When Mg2Ga2Se5 [P-3m1] is calculated with r2SCAN+rVV10 with independent particles and r2SCAN+rVV10's gap, where absorption reaches 1 per μm, the photon energy at α = 1 × 10⁴ cm⁻¹ is 1.76 eV.
When CuInSi2As4 [P-42m, tetragonal] is calculated with HSE06, the calculated direct band gap is 0.45 eV and the calculated density is 4.95 g/cm3.